the Σ3 (112)[1-10] symmetric tilt CSL boundary in CsCl-type RhAl with Rh substituted by S (substituting on the most compressed Rh site, one solute atom per 0.87 nm²) was studied in DFT (r2SCAN) (remark: not checked against measurements), where its segregation energy E_seg (zero: solute substituting in bulk RhAl, negative: bound) equals -0.77 eV.